Calculated properties

At the optB88-vdW level, Co substituting for Ir in fcc Ir (space group Fm-3m) (3.7% Co) (remark: doubtful: the k-mesh, or the interpolation on it, may be too coarse) shows a DOS within ~0.4 eV of E_F of 0.960 states/eV per atom.
At the optPBE-vdW level, MoW3Si4Ge4 (space group Immm) shows a DOS within ~0.4 eV of E_F of 0.193 states/eV per atom.
At the GGA-PBEsol level, C_i^{×} in TaV2W3 (space group P4/mmm) (24-atom cell) shows a DOS within ~0.4 eV of E_F of 0.657 states/eV per atom.
According to mBEEF, NiCo2Si2 (space group Pmma) has a DOS within ~0.4 eV of E_F of 0.510 states/eV per atom.